{"compound": "TbBiV2W2O12", "space_group": "P2_1, no. 4", "method": "r2SCAN+U", "remark": "without scattering by spins", "lattice thermal conductivity along a at 300 K by the Boltzmann equation in r2SCAN+U [W/(m K)]": 2.70, "lattice thermal conductivity along b at 300 K by the Boltzmann equation in r2SCAN+U [W/(m K)]": 2.48, "lattice thermal conductivity along c at 300 K by the Boltzmann equation in r2SCAN+U [W/(m K)]": 2.05, "lattice thermal conductivity in its best direction at 300 K by the Boltzmann equation in r2SCAN+U [W/(m K)]": 2.73, "mean lattice thermal conductivity with one isotope of each element at 300 K by the Boltzmann equation in r2SCAN+U [W/(m K)]": 2.41}
{"compound": "AlTiB2O6", "space_group": "C2/c, no. 15", "method": "r2SCAN+U", "remark": "without scattering by spins", "lattice thermal conductivity along a at 300 K by the Boltzmann equation in r2SCAN+U [W/(m K)]": 16.79, "lattice thermal conductivity along b at 300 K by the Boltzmann equation in r2SCAN+U [W/(m K)]": 13.08, "lattice thermal conductivity along c at 300 K by the Boltzmann equation in r2SCAN+U [W/(m K)]": 17.93, "lattice thermal conductivity in its best direction at 300 K by the Boltzmann equation in r2SCAN+U [W/(m K)]": 20.93, "mean lattice thermal conductivity with one isotope of each element at 300 K by the Boltzmann equation in r2SCAN+U [W/(m K)]": 16.65}